DFT results

## initially bare Mo(110), after adsorbing 4.8 S per nm², reaction 1/2 S2(g) → S(surface), 0.84 nm² cell
rev-vdW-DF2//r²SCAN+rVV10 results
remark: r2SCAN+rVV10 missed its lab check
mean reaction energy (from zero up to this coverage): -3.78 eV
mean reaction energy (from 3.6 per nm² up to this coverage): -3.46 eV

## isolated slab with 2 metal-atom layers built from bulk ferroelectric Pca21 ZrO₂ in the (111) orientation, polar axis c, with 1 × (F⁻ added on the positive face and O replaced by F on the negative face) per 46 Å² cell
r²SCAN+rVV10 results
remark: not checked against measurements
mean bond length of O bound to 4 cations (at the polarization's positive face): 2.19 Å
mean Bader charge of O bound to 4 cations (at the polarization's positive face): -1.35 e

## methylated amorphous SiO2 (a model of SiOCH), with 2.8 Si-CH3 and 1.4 OH per nm², reaction O-H* + TiBr4 → O-TiBr3* + HBr at a full inhibitor layer of (dimethylamino)trimethylsilane (bound by SiMe3(NMe2) + H* → SiC3H9* + C2H7N; 0.7 per nm²), 1.45 nm² cell, gas at 10 Pa
transition-state theory on optB88-vdW//r²SCAN+rVV10 results
remark: not checked against measurements; one patch of a glass that a learned potential made; the slab may have a lower form; with estimated vibrations
Arrhenius activation energy of the reaction from the adsorbed state (400 °C): 0.89 eV
log10 of the rate constant of the reaction from the adsorbed state in s⁻¹ (400 °C): 6.4
log10 of the reverse rate constant in s⁻¹ (400 °C): 8.1
Arrhenius activation energy of desorption of the gaseous product (400 °C): 0.38 eV
log10 of the rate constant of desorption of the gaseous product in s⁻¹ (400 °C): 10.8
log10 of the reaction probability per collision (400 °C): -6.3

## amorphous 3:1:1 indium-gallium-zinc oxide, Zn atom (bonded to 4 O; 3.40 Å from the defect) at interstitial H (charge -1; as H on metal; nearest metals In at 1.9 Å, In at 2.0 Å, In at 2.7 Å, Zn at 2.9 Å and In at 3.2 Å)
HSE06 on r²SCAN geometries results
remark: such values missed their lab check; a learned potential made the glass; usually not the lowest form at this charge; includes a lasting rearrangement of the glass
quadrupole coupling C_Q of ⁶⁷Zn: 32.5 MHz

## disilicon dinitride oxide (space group Cmc2₁, #36), Ru replacing Si
HSE06 results
distance from the Ru atom to its nearest neighbour, O (charge +1): 1.79 Å
displacement of the Ru atom from the lattice site (charge +1): 0.17 Å
distance from the Ru atom to its nearest neighbour, O (charge 0): 1.81 Å
displacement of the Ru atom from the lattice site (charge 0): 0.23 Å
distance from the Ru atom to its nearest neighbour, O (charge -1): 1.92 Å
displacement of the Ru atom from the lattice site (charge -1): 0.32 Å

## reduced-density amorphous InGaZnO₄ (ρ = 5.53 g cm⁻³), O atom (bonded to 1 In and 2 Zn; 3.51 Å from the defect) at interstitial H (charge -1; as a hydroxyl; nearest metals Zn at 2.5 Å, Zn at 2.5 Å, Zn at 2.7 Å, Zn at 3.2 Å and Zn at 3.6 Å)
r2SCAN results
remark: such values missed their lab check; a learned potential made the glass; it may ionize in a larger cell; metals trap two of the electrons, and in HSE06 such forms are almost never as stable as charge +1; includes a lasting rearrangement of the glass
quadrupole coupling C_Q of ¹⁷O: 4.41 MHz
field-gradient asymmetry η: 0.69

## Si0.5Ge0.5(100)-(2×1), with one H on each dimer atom, F atom (bonded to Si of the surface; one of 2 alike) of reacted SF6 (split into F4S (with no bond to the surface) and 2 × F (on Si)), coverage 0.82 per nm²
r²SCAN ΔSCF on r²SCAN+rVV10 geometries results
remark: not checked against measurements; one random arrangement of the alloy; other products may be lower
core-level F 1s binding-energy shift (relative to F bonded to S in gaseous SF6): -4.28 eV
initial-state part of the F 1s shift (relative to F bonded to S in gaseous SF6): -1.76 eV
final-state (screening) part of the F 1s shift (relative to F bonded to S in gaseous SF6): -2.52 eV

## Hf–N bond cleavage in Hf(OH)₃-NHHf(OH)₃ (a cluster model of an oxidized hafnium nitride surface) by H₃PO₄ in aqueous solution, 3 further explicit waters, etchant at 1 mol/L, a path on which the metal first binds the new group
r²SCAN-D4/SMD//B3LYP-D4 results
remark: this method missed its lab check; no saddle was found, so a constrained structure stands in for it; includes the metal's uptake of water; the metal may hold too few waters; forms with a further bridge, which can be much lower, were left out
Gibbs energy of the second transition state relative to the separated reactants (Hf-N breaks, 25 °C): -135.8 kJ/mol

## zinc monoxide, migration of the Al_Zn–Vac_Zn pair, path: the lowest for long-range travel within one plane, charge -1
HSE06 results
remark: a rival form or path lies close; not checked against measurements
lowest principal value of the saddle's elastic dipole less the ground state's orientation average (positive if it expands the crystal): -11.0 eV
middle principal value of the saddle's elastic dipole less the ground state's orientation average (positive if it expands the crystal): -2.9 eV
highest principal value of the saddle's elastic dipole less the ground state's orientation average (positive if it expands the crystal): 0.2 eV

## Si(111), with one H on each top Si atom, C atom (in C2H5O2; bonded to H, 2 O and C) of reacted acetic acid (turned into C2H5O2 (with H from the slab, on Si)), coverage 0.87 per nm²
r²SCAN+rVV10 results
remark: other products may be lower
bond length C-H: 1.10 Å
shortest bond length C-O: 1.41 Å
longest bond length C-O: 1.42 Å
bond length C-C: 1.51 Å
height above the adsorbate-free surface's top heavy atom: 2.6 Å

## surface reaction SiClF* → SiF* + Cl* on the Ni-terminated δ-Ni₂Si(100) surface (axes b < a < c)
RPBE//rev-vdW-DF2 results
activation barrier from the adsorbed reactant: 0.17 eV

## bare Si(100), with buckled dimers (p(2×2)) versus amorphous Si2N2O with 1.7 NH2, 3.4 OH and 3.4 NH per nm², initial uptake of GeCl4 with no inhibitor, precursor at 10 Pa
transition-state theory on HSE06-D3(BJ)//r²SCAN+rVV10 (no better than guessing on published processes) results
remark: r2SCAN+rVV10 missed its lab check on sticking probabilities; first steps on ideal surfaces, not a film's selectivity; one patch of a glass that a learned potential made; the slab has a lower form; this approach missed its lab check on selectivity; uptake on bare Si may be too low
log10 of the uptake rate on bare Si over that on Si2N2O (400 °C): 4.1
log10 of the uptake rate on bare Si over that on Si2N2O (500 °C): 3.9
log10 of the uptake rate on bare Si over that on Si2N2O (600 °C): 3.6

## Pt(111) with an adatom, reaction PtCl2(NH3)* + NH3(g) → PtCl2(NH3)2* at the added Pt atom (originally bonded to 3 Pt), 1.67 nm² cell
RPBE//r²SCAN+rVV10 results
remark: not checked against measurements; a state may be metastable; its electronic state is in doubt; r2SCAN+rVV10's magnetism here may be an artefact
reaction energy of the ligand's uptake: -0.19 eV

## adsorbed Mo monomer on compressively strained Cu(111) (3%, biaxial)
RPBE results
remark: the same calculation in r2SCAN+rVV10 missed its lab check on metal adatoms
adsorption energy from the free atom (negative if bound): -1.969 eV

## 4H-carborundum, H interstitial neighboring Cl replacing C, 4H polytype, charge +1, C1 symmetry, local vibrational mode: the 2nd highest of 3, a bend or wag of H across its bond to Si
PBEsol at r²SCAN's lattice results
harmonic wavenumber: 1358 cm-1

## SiMe3(NMe2) adsorbed on bare β-Si3N4(0001), coverage 0.67 per nm², reacted: split into SiC4H11N (on N and Si), H (on N) and CH3 (on Si), 1 Si-C and 1 C-H bonds opened
rev-vdW-DF2//r²SCAN+rVV10 results
remark: not checked against measurements; the surface is metastable, as it has a lower form; other products may be lower
reactive adsorption energy from the gas (negative if exothermic): -5.00 eV

## CoCl₂ (10-14), top Co atom (originally bonded to 5 Cl) carrying 2 NMe3, 1.49 nm² cell
r²SCAN+rVV10 results
Bader charge of the Co atom: 1.20 e
total Bader charge of the ligands: 0.30 e
outward displacement of the Co atom: 1.35 Å
length of the Co atom's shortest bond to the surface: 2.32 Å
number of the Co atom's remaining bonds to the surface: 2

## a-HfO₂ with an OH site density of 6.7 sites/nm², reaction O-H* + Hf(NMe2)4 → O-Hf(NMe2)3* + HNMe2 (Hf(NMe2)4 = tetrakis(dimethylamido)hafnium) at a full inhibitor layer of methoxytrimethylsilane (bound by SiMe3(OMe) + H* → SiC3H9* + CH4O; 2.5 per nm²), less one molecule per cell,, 1.19 nm² cell, gas at 10 Pa
transition-state theory on HSE06-D3(BJ)//r²SCAN+rVV10 results
remark: not checked against measurements; from a constrained structure, not a true saddle; one patch of a glass that a learned potential made; with estimated vibrations
log10 of the net rate per site in s⁻¹, ignoring competing reactions (150 °C): 4.1
log10 of the net rate per site in s⁻¹, ignoring competing reactions (250 °C): 4.1
log10 of the net rate per site in s⁻¹, ignoring competing reactions (350 °C): 3.6

## AuCu3-type YSn3 (space group Pm-3m)
PBEsol results
remark: not checked against measurements; the phonons aren't converged
product ρλ of resistivity and mean free path (constant mean free path): 9.06 ×10⁻¹⁶ Ω m²

## substitutional N on the O site in amorphous In-Ga-O (In:Ga = 1:2), at an O site originally bonded to Ga at 1.84 Å, Ga at 1.88 Å, In at 2.17 Å
HSE06 (relaxed in HSE06) results
remark: a learned potential made the glass; not checked against measurements, and a related check on crystals missed; one site in one model; includes a lasting rearrangement of the glass
transition level below conduction band (+1/0): 0.74 eV
transition level above valence band (+1/-1): 2.01 eV
transition level above valence band (+1/0): 2.11 eV

## gaseous Zr(OEt)2⁺, doublet, cation of: diethoxozirconium
ωB97X-D3(BJ) results
zero-point energy: 3.860 eV

## amorphous In-Ga-Zn oxide (In:Ga:Zn = 4:2:3), In atom (bonded to 5 O; to 6 O without the defect; 2.18 Å from the defect) at an O vacancy holding one H (charge -1; as H on metal; the missing O was bonded to 3 In and 1 Zn; nearest metals In at 1.9 Å, In at 2.2 Å, In at 2.2 Å, In at 2.4 Å and Zn at 2.9 Å)
r2SCAN results
remark: not checked against measurements; a learned potential made the glass; it may ionize in a larger cell; metals trap two of the electrons, and in HSE06 such forms are almost never as stable as charge +1; without the cell's charged background, about 0.2 eV higher per unit of positive charge; with the core hole its sign may differ
initial-state In 1s binding-energy shift (relative to its element's mean in the defect-free film): -0.24 eV
initial-state In 1s binding-energy shift (relative to the same atom without the defect): 0.31 eV

## wurtzite GaN (space group P63mc), Ge on Ga's site next to interstitial N, charge 0, Cs symmetry, local vibrational mode: the highest of 5, mainly a stretch of N-N
r2SCAN results
harmonic wavenumber: 1107 cm-1
harmonic wavenumber (¹⁵N in place of ¹⁴N at the defect's N): 1092 cm-1
harmonic wavenumber (¹⁵N in place of ¹⁴N at an N 1.43 Å from the defect's N): 1087 cm-1

## magnesium monoxide, N replacing O, charge 0, spin 1/2, about D3d symmetry, nucleus: O with 6 Mg at 2.10 Å, 5.94 Å from the atom with the most spin, mean of 6 alike
HSE06 results
isotropic ¹⁷O hyperfine coupling a: -0.22 MHz
axial ¹⁷O hyperfine coupling b (A∥ = a + 2b): -0.23 MHz
quadrupole coupling eQVzz/h of ¹⁷O: -0.05 MHz
net spin on the atom (in its Voronoi cell): 0.001 electrons
net p spin on the atom (in its PAW sphere): 0.001 electrons

## clean W(110) surface, reaction MoOF4 → MoF4* + O* at a full inhibitor layer of acetylacetone (enol) (bound by Hacac → C5H7O2* + ½ H2; 2.7 per nm²), less one molecule per cell,, 1.48 nm² cell, gas at 10 Pa
transition-state theory on optB88-vdW//r²SCAN+rVV10 results
remark: not checked against measurements; its electronic state is in doubt; with estimated vibrations
log10 of the net rate per site in s⁻¹, ignoring competing reactions (250 °C): 4.2
log10 of the net rate per site in s⁻¹, ignoring competing reactions (400 °C): 4.0
log10 of the net rate per site in s⁻¹, ignoring competing reactions (550 °C): 3.6

## an isolated pair of neutral Ru and Ag atoms, lowest electronic state found, classical scattering by the repulsive part of the potential, by centre-of-mass energy
scalar-relativistic MP2 results
remark: not checked against measurements; less sure, as one determinant describes the pair poorly
momentum-transfer cross section (at 3000 eV): 1.01 Å²

## zinc monoselenide, Si interstitial
r²SCAN with HSE06 band edges results
remark: a lower state may be missing; a charge may not be stable
lowest stable charge: -1 e

## process C₂H₅I(g) + e⁻ → CH₂ICH₂(g) + H⁺(g) + 2e⁻, parent molecule: iodoethane
PBE0-D3(BJ)//ωB97X-D3(BJ) results
thermochemical threshold energy at 0 K: 17.55 eV

## gaseous MoCpF, name: (cyclopentadienyl)fluoromolybdenum
ωB97X-D3(BJ) results
Hirshfeld charge on the Mo atom: 0.50 e
Hirshfeld charge on the cyclopentadienyl ligand: -0.19 e
Hirshfeld charge on the F atom: -0.31 e
Hirshfeld spin population on the Mo atom: 1.74
Hirshfeld spin population on the cyclopentadienyl ligand: 0.22
Hirshfeld spin population on the F atom: 0.04

## the reactant complex of the gas-phase silylation MoCl4 + SiH2Cl2 → Mo(SiHCl2)Cl3 + HCl, triplet
ωB97M-V//ωB97X-D3(BJ) results
remark: not checked against measurements
enthalpy at 298 K relative to the separated reactants: -16.9 kJ/mol

## Ag substituting for one Ru atom at a depth of 2.2 Å in Ru/Si-terminated RuSi(110) (CsCl structure)
BEEF-vdW on rescaled rev-vdW-DF2 geometries results
remark: the same calculation in rev-vdW-DF2 missed its lab check on pure metals; reference state: run without spin, though it may be magnetic
segregation energy (from the like site 4.2 Å deep, negative if this site is favored): -0.63 eV

## stack of α-In2Se3-type In2S3 (fourfold side down), α-In2Se3-type In2S3 (fourfold side up) and α-In2Se3-type In2S3 (fourfold side down) (bottom to top) in AbBcA BaCcB CaAbC stacking, sites lettered from the bottom, anions in capitals
rev-vdW-DF2 with spin-orbit coupling results
remark: not checked against measurements
valence band maximum relative to the vacuum above (at 0.41 of the way from Γ to K): -7.060 eV
share of the valence band maximum on layer 1 from the bottom: 51 %
share of the valence band maximum on layer 2 from the bottom: 49 %
share of the valence band maximum on layer 3 from the bottom: 0.00 %
conduction band minimum relative to the vacuum above (at Γ): -6.308 eV
share of the conduction band minimum on layer 1 from the bottom: 14 %